crystal  symmetry  system  method  result
enargite-type Cu3PSe4  -  substitutional Ni impurity at the P site, 1 out of 4  GGA-PBEsol  calculated gap between filled and empty levels 0.000 eV
Rb2Pt3S4(110) slab  Fmmm  5.5 Å thick film  r²SCAN  ionization energy 3.45 eV